crystal, system, functional, remark, result
dissociation of [MoO2(C3H2O4)(OH)(H2O)]⁻ into [MoO3(C3H2O4)(H2O)]²⁻ and H⁺ in water, "ligand, in any protonation state: malonate", DLPNO-CCSD(T)/CBS//B3LYP-D4 plus ωB97M-V/SMD solvation with no outer waters and a literature proton hydration energy, the same calculation in ωB97M-V/SMD missed its lab check; the method's mean absolute error on like measurements is 4.4 log units, pKa (25 °C) 6.8
Rh + NO dissociation channel of the isolated Rh(NO) molecule, -, r2SCAN-D4//ωB97X-D3(BJ), not checked against measurements; a ground state's spin is unsure; an atom's spin-orbit lowering may be too small, energy required to break the bond at T = 0 K 2.95 eV
the gas-phase dissociative ionization e⁻ + W(vinyl)F5 → WF5 + C2H3⁺ + 2 e⁻, -, r2SCAN-D4//ωB97X-D3(BJ), not checked against measurements, "E_th (thermochemical, 0 K) 11.31 eV"
Cu cluster with 4 atoms on W(110), "lowest-energy structure found, unreacted with the surface", DFT (PBEsol), the same calculation in r2SCAN+rVV10 missed its lab check, "E_b/n relative to isolated adatoms (positive = attractive) 0.22 eV; adatom detachment energy (one atom, final state an isolated adatom) 0.39 eV; E_form per atom (vs. bulk metal) -0.02 eV; binding energy per atom relative to free atoms (positive = bound) 4.10 eV; dissociation energy into adsorbed 2-atom and 2-atom clusters 0.43 eV"